Simulation summary

Task: estimate the PET-OMAD-S (machine-learned potential) result for Ga7N3Sb3As (P1, #1).
Answer: formation energy -0.1 eV per atom

Task: estimate the r2SCAN meta-GGA result for the point defect Se_Br (site 2 of 2) in Ca4PAsBr2 (P2/m, #10) (sublattice concentration 1/8).
Answer: net spin moment of the cell 0.999 μB and largest spin moment on one atom 0.174 μB

Task: estimate the rVV10 result for Ca2MnRe3O16 (Cm, #8) (remark: doubtful).
Answer: hole mass (harmonic mean over directions) 4.268 m_e

Task: estimate the HSE06 hybrid DFT result for the (110) facet of Fe3Co2Ni (P4mm, #99) (6.9-Å-thick slab).
Answer: density of states within about 0.2 eV of the Fermi level 0.260 states/eV per atom, spin polarisation near the Fermi level -17.18 % and largest spin moment on one atom 3.276 μB

Q: What does rVV10 give for WSSe (Pm, #6)?
A: The volume is 20 Å³ per atom.

Q: What does rVV10 give for a sheet of TiMn2S6 (C2/m) (2 layers)?
A: The cleavage energy is 0.4 J/m².

Task: estimate the HSE06 hybrid DFT result for the point defect Zn_Ga in Sr5Ga2Al3Sn (P-6m2, #187) (sublattice concentration 1/6).
Answer: density of states within about 0.4 eV of the Fermi level 0.310 states/eV per atom

Q: What does PET-OMat-S (machine-learned potential) give for CaNi4Sn6 (I-42m, #121)?
A: The volume is 20 Å³ per atom.

Task: estimate the HSE06 hybrid DFT result for a neutral Ta vacancy (site 2 of 2) in Ta4VN5 (P-6m2) (40-atom cell).
Answer: density of states within about 0.4 eV of the Fermi level 0.088 states/eV per atom, spin polarisation near the Fermi level 26.73 %, net spin moment of the cell 1.175 μB and largest spin moment on one atom 1.207 μB

Task: estimate the r²SCAN+SOC result for the point defect Vac_Si^{0} (5-fold site) in YIrPtSi2 (P4/nmm, #129) (40-atom supercell).
Answer: density of states within about 0.4 eV of the Fermi level 0.335 states/eV per atom

Q: What does DFT (PBEsol) give for BaTi4O6 (P4/mmm, #123)?
A: The density of states within about 0.4 eV of the Fermi level is 0.434 states/eV per atom.

Q: What does rVV10 give for the point defect Zr_Bi (6-fold site) in laitakarite (Bi4Se3) (sublattice concentration 1/16)?
A: The calculated gap between filled and empty levels is 0.000 eV.